We ran PET-MAD-S 1.6 (machine-learned potential) on HfWC2 (R-3m) (+2.4% biaxial strain in the (11-20) plane, other dimensions held) and found that its strain energy Es is 23.78 meV/atom and its avg. in-plane stress (+ = tension) is 13.43 GPa.
We ran rev-vdW-DF2 on trigonal GeBiSb3Te7 (P3m1) (-2.4% biaxial strain in the (0001) plane) and found that its strain energy Es is 8.369 meV/atom and its avg. in-plane stress (+ = tension) is -1.790 GPa.
When tetragonal WO3 (tungstic oxide) (P4/nmm) (-1.5% biaxial strain in the (001) plane) is calculated with PET-OMat-S (machine-learned potential), the strain energy Es is 9.622 meV/atom and the avg. in-plane stress (+ = tension) is -7.171 GPa.
We ran PW91 on tetragonal NbBi (I41md) (+1.6% biaxial strain in the (001) plane, other dimensions held) and found that its strain energy Es is 9.619 meV/atom and its avg. in-plane stress (+ = tension) is 4.067 GPa.
We ran PBEsol on monoclinic ordered Sn0.75Ge0.25O2 (P2) (+2% uniaxial strain along [010]) and found that its strain energy Es is 2.493 meV/atom and its uniaxial stress (tension positive) is 3.744 GPa.
We ran Stillinger-Weber (force field) on zincblende cadmium(II) sulfide (F-43m) (-2% uniaxial strain along [001]) and found that its strain energy Es is 2.773 meV/atom and its uniaxial stress (tension positive) is -1.776 GPa.
When NaYF4 (R-3m) (+1.5% uniaxial strain along [0001]) is calculated with PET-MAD-S 1.6 (machine-learned potential), the strain energy Es is 0.622 meV/atom and the uniaxial stress (tension positive) is 0.956 GPa.
When a sheet of HfSe2 (-0.5% biaxial strain in its plane) is calculated with PBEsol, the strain energy Es is 0.658 meV/atom and the avg. in-plane σ2D (tension > 0) is -0.561 N/m.
We ran PET-OMat-S (machine-learned potential) on monoclinic TaNbC (P2/m) (-0.5% biaxial strain in the (001) plane) and found that its strain energy Es is 0.969 meV/atom and its avg. in-plane stress (+ = tension) is -2.179 GPa.
When trigonal InGaAlN3 (P3m1) (+2.4% uniaxial strain along [0001]) is calculated with PBEsol, the strain energy Es is 7.047 meV/atom and the uniaxial stress (tension positive) is 7.741 GPa.
We ran PBEsol on orthorhombic ordered Si0.5Ge0.5 (Pmna) (-1% biaxial strain in the (001) plane) and found that its strain energy Es is 2.079 meV/atom and its avg. in-plane stress (+ = tension) is -1.543 GPa.
When tetragonal Tl2CdGeTe4 (I-42m) (+2% uniaxial strain along [001]) is calculated with PBEsol, the strain energy Es is 1.616 meV/atom and the uniaxial stress (tension positive) is 0.907 GPa.
We ran PBEsol on orthorhombic Ag3Cu3Sn2 (Pmm2) (+2% biaxial strain in the (001) plane) (remark: doubtful) and found that its strain energy Es is 3.895 meV/atom.
We ran MACE-MPA-0 (machine-learned potential) on trigonal ordered Cd0.5Zn0.5S0.75Se0.25 (P3m1) (+1.5% uniaxial strain along [0001], other dimensions held) and found that its strain energy Es is 1.726 meV/atom and its uniaxial stress (tension positive) is 1.514 GPa.
We ran PET-MAD-S 1.6 (machine-learned potential) on monoclinic Ba2SrTi3O9 (Pm) (+0.8% biaxial strain in the (001) plane) and found that its strain energy Es is 1.020 meV/atom and its avg. in-plane stress (+ = tension) is 1.583 GPa.
When tetragonal ordered Sc0.75Ga0.25N (P4/mmm) (+1.2% shear strain between [100] and [001]) is calculated with SevenNet-l3i5 (machine-learned potential), the strain energy Es is 0.672 meV/atom and the tangential stress is 1.601 GPa.
When a sheet of BiIn2SbTe6 (-1% uniaxial strain along a shortest lattice vector) is calculated with PBE, the strain energy Es is 0.506 meV/atom and the in-plane uniaxial stress (+ tensile, − compressive) is -0.505 N/m.
When cubic strontium titanium oxide (Pm-3m) (+3% biaxial strain in the (001) plane) is calculated with r2SCAN+D3(BJ), the strain energy Es is 24.59 meV/atom and the avg. in-plane stress (+ = tension) is 10.46 GPa.
When monoclinic CoPd2NiGe4 (Pm) (-1% biaxial strain in the (001) plane) is calculated with MACE-MPA-0 (machine-learned potential), the strain energy Es is 1.628 meV/atom and the avg. in-plane stress (+ = tension) is -1.753 GPa.
We ran PET-OMAD-S (machine-learned potential) on monoclinic ordered Si0.5Ge2.5N4 (Pm) (+1% biaxial strain in the (001) plane) and found that its strain energy Es is 2.638 meV/atom and its avg. in-plane stress (+ = tension) is 3.457 GPa.
We ran PBEsol on cubic PtPdSi (F-43m) (-1.5% biaxial strain in the (001) plane) (remark: doubtful) and found that its strain energy Es is -0.040 meV/atom.
When monoclinic FePtPdNi (P2/m) (+4.5% uniaxial strain along [100]) is calculated with PET-OMat-S (machine-learned potential), the strain energy Es is 21.45 meV/atom and the uniaxial stress (tension positive) is 11.58 GPa.
We ran MACE-MPA-0 (machine-learned potential) on trigonal ordered Mg0.5Zn0.5O (P3m1) (+1.5% uniaxial strain along [11-20]) and found that its strain energy Es is 1.022 meV/atom and its uniaxial stress (tension positive) is 1.758 GPa.
When ilmenite-type lithium metaarsenate (R-3) (+0.8% biaxial strain in the (0001) plane) is calculated with PET-OMAD-S (machine-learned potential), the strain energy Es is 1.473 meV/atom and the avg. in-plane stress (+ = tension) is 3.012 GPa.